Calculated properties

r2SCAN+rVV10 gives the (112̄0) Y₄LaN₅ surface (space group R3̄m) (3.5 Å thick) an electron affinity of 1.7 eV. GGA-PBEsol predicts that a neutral Cu-site vacancy (VCu) (site 2 of 4) in SnAlCu₆ (space group Pmm2) (periodic cell with 32 atoms) has an average outward displacement of the defect's nearest neighbors of -0.017 Å and a largest host-atom relaxation distance of 0.145 Å. PET-MAD-S 1.6+D3(BJ) (machine-learned potential) gives a neutral S self-interstitial (Sᵢ) in ordered GaTe₀.₂₅Se₀.₆₂₅S₀.₁₂₅ (space group Pm) (32-atom host supercell, chemical potentials taken from the elemental phases) a formation energy of 1.3 eV. GGA-PBE predicts that the (101̄0) SnPt₂Li surface (space group P6₃/mmc) (3.9 Å thick) (remark: doubtful) has a mean density of states in a window of roughly ±0.2 eV centred on E_F of 0.656 states/eV per atom.